Calculated properties

ferroelectric orthorhombic (Pca2_1) Hf₀.₅Zr₀.₅O₂(111) sandwiched between short-circuited Rh(111) electrodes, 6 cation planes thick, ordered alloy, fcc Rh strained to fit the film, abrupt single-domain model, polarization counted from cubic fluorite, with 1/2 F added for each outermost cation at its top interface, polarized toward the top interface, at the interface that the polarization points toward
functional: r²SCAN+rVV10
remark: not checked against measurements; the film became distorted at an interface; the film reconstructed here
N_contacts/A for Hf(film)–Rh(electrode): 11.0 per nm²
minimum distance between Hf in the film and Rh in the electrode: 3.11 Å
mean separation of film Hf and electrode Rh atoms in contact across the interface: 3.45 Å
N_contacts/A for Zr(film)–Rh(electrode): 11.0 per nm²
minimum distance between Zr in the film and Rh in the electrode: 3.13 Å
mean separation of film Zr and electrode Rh atoms in contact across the interface: 3.48 Å